Compound	Space group	System	Theory	Remark	Result
VCo2Si3	R3m	-	mBEEF	doubtful: it includes the strain energy of another functional's geometry	formation energy -0.40 eV per atom
orthorhombic Ag2TiHf	No. 25	3 + 3 superlattice	MACE-MPA-0 (machine-learned potential)	-	volume 18.4 Å³ per atom
Hf2TaNbSi2	Pma2	2 + 2 superlattice	DFT-PBEsol	-	formation energy -0.71 eV per atom
hexagonal Ti4GeB2P	No. 187	-	vdW-DF	-	density of states within about 0.4 eV of the Fermi level 0.478 states/eV per atom